Simulation summary

a Ge vacancy near the interface of SiO2 on Si0.75Ge0.25(001) strained to Si, 7.7 Å into the Si0.75Ge0.25 from interface 1, at a site bonded to 1 Ge + 3 Si by HSE06 hybrid DFT (remark: one site in one model; not converged with the cell's size; this method missed its lab check) → ε_vert(0→-1) − E_VBM(Si0.75Ge0.25) 0.57 eV, ionic relaxation energy in charge state -1 after a vertical transition from charge state 0 0.23 eV, ε_vert(-1→0) − E_VBM(Si0.75Ge0.25) 0.13 eV, ionic relaxation energy in charge state 0 after a vertical transition from charge state -1 0.21 eV, ΔQ = (Σ mi ΔR_i²)^½ between charge states 0 and -1 9.5 amu^½ Å
a Si vacancy near the interface of pseudomorphic Si0.75Ge0.25 on Si(001), 0.7 Å into the Si0.75Ge0.25 from interface 1, at a site bonded to 1 Ge + 3 Si by HSE06 hybrid DFT (remark: one site in one model; one charge is only metastable; this method missed its lab check) → ε_vert(+1→0) − E_VBM(Si0.75Ge0.25) 0.09 eV, ionic relaxation energy in charge state 0 after a vertical transition from charge state +1 0.23 eV, ΔQ = (Σ mi ΔR_i²)^½ between charge states +1 and 0 6.0 amu^½ Å
interstitial hydrogen close to the interface of a HfO2/SiO2 bilayer on (001)-oriented Si0.75Ge0.25 biaxially strained to the Si lattice constant, 0.6 Å into the amorphous SiO2 from interface 4, the lower (001) face of Si0.75Ge0.25 against SiO2, bonded to 2 Si at charge +1, bonded to 1 Si at charge -1 by HSE06 hybrid DFT (remark: one site in one model; a lower state of another sort isn't counted; its depth differs with its charge; this method missed its lab check; includes rebonding) → ε_vert(0→-1) − E_VBM(Si0.75Ge0.25) 0.94 eV, ionic relaxation energy in charge state -1 after a vertical transition from charge state 0 0.15 eV, ΔQ = (Σ mi ΔR_i²)^½ between charge states 0 and -1 6.0 amu^½ Å